Computed values

Within RPBE at r2SCAN's lattice, the Cᵢ-Sb_{Si} complex in Si-I (charge 0, Cs symmetry, local vibrational mode: the highest of 3) is found to have an ω_harm (64-site cell, 1 k-point) of 1029 cm-1.

Within r2SCAN+rVV10, the band of the scissor of CH2 bonded to two C (mixed with the antisymmetric deformation of CH3 bonded to C; one mode per cell) at the reacting site after the step O-H* + Si(nPr)Cl3 → O-Si(nPr)Cl2* + HCl on α-cristobalite SiO2(101) with 4.9 single silanols per nm² (1.6 nm² cell) (remark: such values missed their lab check in r2SCAN+rVV10; the product may have lower forms) is found to have a harmonic vibrational wavenumber ν̃ of 1478 cm-1.